DFT results

Task: estimate the PBE0 result for FeI2 (iron(II) iodide) (#164) (on the r2SCAN+U+rVV10 structure).
Answer: calculated smallest direct gap 3.55 eV

Q: What does LC-ωPBE give for wurtzite aluminum nitride (#186) (on the r2SCAN structure)?
A: The calculated smallest direct gap is 11.12 eV.
In experiments on it, the band gap is 6.2 eV (2H, direct).